Q: What does HISS give for an N vacancy near the interface of SiO2 on Si3N4 (model 2) (distance to interface 2 = 2.2 Å, in a-Si3N4, Si coordination number 3) (remark: one site in one model; the glass itself may hold the carrier; the defect moves or rebonds away from this site; the same calculation in HSE06 missed its lab check)?
A: The -1/-3 trap level above the valence band edge of amorphous Si3N4 is 4.93 eV.